Formula & Space group & Case & Functional & Remark & Result \\
\hline
ScIr$_{7}$ & Fm$\bar{3}$m, No. 225 & - & r2SCAN & - & E$_{f}$ -0.4 eV/atom \\
Sc7As2Te2 & Imm2 & - & r2SCAN & - & mass per unit volume 4.92 g/cm^3; E$_{hull}$ (compound itself excluded from the hull) 59 meV/atom; energy of cohesion 4.56 eV/atom; DOS at the Fermi level 0.49 per eV per atom \\
Pb15Tm8MgSb8O48 & P1 & (011) surface & r2SCAN & - & surface energy γ 0.8 J/m² \\
Fe3Co4Si & I4/mmm & (114) surface, slab: large & learned potential, on a structure that it relaxed and DFT didn't & - & E$_{ads}$ of H$_{2}$O (MLIP energy and geometry, no DFT relaxation) -0.56 eV; E$_{ads}$ of NH$_{3}$ (MLIP energy and geometry, no DFT relaxation) -0.98 eV; ΔΔE_ads(H$_{2}$O − NH$_{3}$) (relaxed and evaluated with the same ML potential, not DFT-relaxed) 0.425 eV \\
high-temperature BaSiO$_{3}$ & - & substitutional manganese on the silicon site & the study of a defect (r2SCAN, against HSE06's band edges) & - & defect formation energy for a midgap Fermi level, minimized over the allowed atomic chemical potentials 1.50 eV \\
IrZn$_{16}$Sn$_{15}$As$_{24}$N$_{8}$ & P1, No. 1 & - & HSE06 & - & computed band gap E$_{g}$ 0.0 eV \\
Li$_{2}$CaGeO$_{4}$ (001) surface & I$\bar{4}$2m, No. 121 & - & HSE06, as a correction to r2SCAN+rVV10 & - & HSE06 ionization potential 6.11 eV; EA (HSE06, most stable surface) -0.06 eV \\
AgZn$_{2}$BO$_{4}$ & I$\bar{4}$2m, No. 121 & - & the study of doping limits (r2SCAN, against HSE06's band edges) & - & Fermi-level limit for hole doping, measured upward from the top of the valence band 0.22 eV; upper limit of the Fermi level under n-type doping, measured down from the CBM 1.20 eV \\
SnZnAg$_{2}$TeS$_{3}$ & Cm, No. 8 & - & HSE06 & - & computed band gap E$_{g}$ 0.9 eV \\
CdAs$_{2}$ & I4$_{1}$22, No. 98 & - & a fit to the RPA's screening (on r2SCAN's bands) & - & reciprocal screening length 1.21 Å⁻¹ \\
BaMgNi$_{2}$ (001) surface & Pmma, No. 51 & - & r2SCAN & - & work function Φ 2.6 eV \\
TaNb4W4 & I4/mmm & - & r2SCAN & 71% if the elements aren't told apart & fractional area of the dominant set of symmetry-equivalent faces on the Wulff polyhedron 41 % \\
Mg3CoCr8F48 & P-1 & - & r2SCAN+U+rVV10 & - & mass per unit volume 3.44 g/cm^3; E$_{hull}$ (compound itself excluded from the hull) 12 meV/atom; DOS at the Fermi level 0.22 per eV per atom \\
ScNi12B6 & Cmc21 & - & r2SCAN & - & modulus of elasticity in shear 90 GPa; E-modulus 236 GPa \\
MgSb2O6 & P42/mnm & - & r2SCAN+rVV10 & - & bulk modulus 192 GPa \\
V2WOs & Fm-3m & (211) surface & r2SCAN & - & work function Φ 4.2 eV \\
ordered Hg$_{0.25}$Cd$_{0.75}$Te & I$\bar{4}$2m, No. 121 & - & HSE06+D3 & - & E$_{f}$ -0.4 eV/atom \\
La$_{5}$CuBi$_{3}$ (0001) surface & P6$_{3}$/mcm, No. 193 & - & PBEsol & - & work function Φ 2.7 eV \\
cuprite Cu$_{2}$O & - & - & r2SCAN & - & magnetic moment per atom 0.0 μB/atom \\
Li$_{6}$Ag$_{2}$Sn & R$\bar{3}$m, No. 166 & - & PBEsol & - & E$_{f}$ -0.3 eV/atom \\
Fe$_{4}$Ta$_{2}$O$_{9}$ & P$\bar{1}$, No. 2 & neutral missing oxygen atom, O-rich growth conditions & r2SCAN & - & defect formation energy 5.2 eV \\
yavapaiite-type BaGe(PO$_{4}$)$_{2}$ & C2/m, No. 12 & - & r2SCAN+rVV10 & - & bulk modulus 84 GPa \\
SrGaTaO$_{5}$ & C2/c, No. 15 & - & r2SCAN & - & mass per unit volume 6.36 g/cm^3; E$_{hull}$ (compound itself excluded from the hull) -5 meV/atom; energy of cohesion 6.30 eV/atom \\
Ni$_{3}$Si$_{4}$ & C2/m, No. 12 & - & r2SCAN & - & modulus of elasticity in shear 82 GPa; E-modulus 213 GPa \\
Mn$_{4}$Co$_{8}$Ga$_{3}$Si & R$\bar{3}$m, No. 166 & - & r2SCAN & - & mass per unit volume 8.55 g/cm^3; E$_{hull}$ (compound itself excluded from the hull) 1 meV/atom; energy of cohesion 4.29 eV/atom; DOS at the Fermi level 0.50 per eV per atom \\
MgAu7 & Fm-3m & (110) surface & r2SCAN+rVV10 & - & surface energy γ 1.3 J/m² \\
Sc$_{5}$NS$_{4}$ & Immm, No. 71 & - & r2SCAN+rVV10 & - & bulk modulus 120 GPa \\
RbBaTaS$_{4}$ & Pnma, No. 62 & - & HSE06 & - & computed direct gap E$_{g}$^dir 3.42 eV; computed SOC-corrected band gap 3.41 eV \\
Zr8N5 & C2/m & (111) surface & r2SCAN & - & work function Φ 3.2 eV \\
InSb3Se6 & P21/m & neutral Se vacancy, Se-rich & HSE06+D3 & - & defect formation energy 1.6 eV \\
ZrOsBe$_{4}$ & F$\bar{4}$3m, No. 216 & - & r2SCAN & - & E$_{f}$ -0.5 eV/atom \\
ScZr$_{5}$N$_{4}$ (11$\bar{1}$) surface & C2/m, No. 12 & - & PBEsol & - & surface energy γ 2.1 J/m² \\